Calculated properties

r²SCAN run on Li-Mg-Ni compound Li2MgNi (space group F-43m) finished: shear modulus μ = 16 GPa, elastic modulus (E) = 43 GPa
the study of adsorption in HSE06 (starting from r2SCAN's structures) run on nickel zinc nitride (Ni12Zn4N3) (space group Im-3m), (100) slab finished: HSE06 ΔE_ads(O) = -0.04 eV